Simulation summary

Q: What does r²SCAN+rVV10 give for MoLa₃As₅ (space group No. 14)?
A: The V/N is 25.5 A^3/atom.

Task: estimate the r2SCAN result for ZnBaSbTe₄ (space group No. 5).
Answer: net magnetization 0.00 μB per atom

Q: What does r²SCAN+rVV10 give for Al₂CdGeAs₄ (space group No. 121)?
A: The D_calc is 4.72 g/cm3, the energy relative to the most stable decomposition products is 8 meV/atom and the cohesive energy is 3.50 eV per atom.

Task: estimate the r2SCAN result for ZnV₄Si₃ (space group No. 139).
Answer: net magnetization 0.00 μB per atom

Q: What does r2SCAN give for Co₄Mo₄Si₇ (space group No. 139) (spin polarisation off)?
A: The compression modulus is 247 GPa.

Q: What does r2SCAN give for Al₈Cr₄Nb (space group No. 139)?
A: The V/N is 15.0 A^3/atom.

Q: What does r2SCAN give for CuW (space group No. 227)?
A: The calculated band gap Eg is 0.00 eV.

Task: estimate the r²SCAN+U result for ludwigite (Mg₂FeO₅B).
Answer: net magnetization 0.00 μB per atom